DFT results

(0 1 0)-oriented AlGa3SeTe5 surface (Cm, no. 8), 8.3 Å thick by WC -> electron affinity χ 4.0 eV
(11-20)-oriented Ge3S2Se2Sn surface (R3m, no. 160), 5.9 Å thick by PBEsol -> electron affinity χ 4.2 eV
ScPdP (Pnma), (010) surface, 7.6 Å film by vdW-DF-C09 -> electron affinity χ 3.8 eV
Mo2S2SeTe (C2/m, no. 12), two-dimensional (2D) nanosheet, layer count 3 by r2SCAN+D3(BJ) (remark: doubtful) -> electron affinity χ 3.8 eV
HfSn2Se6 (P-31m), sheet, 3 layers by HSE06+D3 -> electron affinity χ 5.6 eV
(11-20)-oriented C2HfSb2Sc3 surface (P3m1, no. 156), 6.7 Å thick by HSE06 -> electron affinity χ 3.4 eV
BaCuSF (P4/nmm), (100) surface, 8.1 Å film by r2SCAN+D4+SOC -> electron affinity χ 1.6 eV
(0 1 0)-oriented LiC2HO2 surface (P-1, no. 2), 9.4 Å thick by HSE06 -> electron affinity χ 2.6 eV
AgHS (Aem2, no. 39), two-dimensional (2D) nanosheet, 1L by MGGAC -> electron affinity χ 3.5 eV
Mo5Se9Te (Cm), sheet, 2 layers by LDA (remark: doubtful) -> electron affinity χ 4.5 eV
ZrSnSSe3 (Pmn21), sheet, 1 layer by HSE06+D3(BJ) (remark: doubtful: this k-mesh is coarse for a metal) -> electron affinity χ 6.0 eV
(0 1 0)-oriented AlAs3In4Sb2 surface (Cm, no. 8), 4.4 Å thick by HSE06 -> electron affinity χ 3.5 eV